Simulation summary

When the AlN cluster model Al(OH)F(H2O)-NHAl(OH)2(H2O) in the intermediate state of its Al–N bond-breaking reaction with F⁻ in water (3 further explicit waters, etchant at 1 mol/L, a path on which the metal first binds the new group; at this point: with the bond whole and a new group other than water on the metal) is calculated with ωB97M-V/SMD//B3LYP-D4, the Wiberg bond order (WBO) of the aluminum–nitrogen bond to the leaving group is 0.44, the central Al atomic charge (IAO) is 1.53 e and the IAO partial charge of the leaving nitrogen atom is -1.06 e.
We ran ωB97M-V/SMD//B3LYP-D4 on the first transition state for Al-N bond cleavage by F⁻ in the AlN cluster model AlF2(H2O)-NHAl(OH)2(H2O) in water (3 further explicit waters, etchant at 1 mol/L, a path on which the metal first binds the new group; at this point: Al-F forms and 2 H transfers) and found that its Wiberg bond order (WBO) of the aluminum–nitrogen bond to the leaving group is 0.46, its central Al atomic charge (IAO) is 1.56 e, its IAO partial charge of the leaving nitrogen atom is -1.06 e and its Wiberg bond index of the forming Al–F bond is 0.15.
When the second intermediate in the aqueous cleavage of the Al-N bond of Al(OH)2(H2O)-NHAl(OH)2(H2O) (a cluster model of AlN) by oxalic acid (3 further explicit waters, etchant at 1 mol/L, a path on which the metal first binds the new group; at this point: with the bond whole and a new group other than water on the metal) is calculated with ωB97M-V/SMD//B3LYP-D4, the Wiberg bond order (WBO) of the aluminum–nitrogen bond to the leaving group is 0.43, the central Al atomic charge (IAO) is 1.44 e and the IAO partial charge of the leaving nitrogen atom is -1.05 e.
We ran ωB97M-V/SMD//B3LYP-D4 on the transition state in the aqueous cleavage of the Al-N bond of Al(OH)F(H2O)-NHAl(OH)2(H2O) (a cluster model of AlN) by OH⁻ (3 further explicit waters, etchant at 1 mol/L, hydrolysis; at this point: Al-N breaks) and found that its Wiberg bond order (WBO) of the aluminum–nitrogen bond to the leaving group is 0.12, its central Al atomic charge (IAO) is 1.51 e and its IAO partial charge of the leaving nitrogen atom is -1.08 e.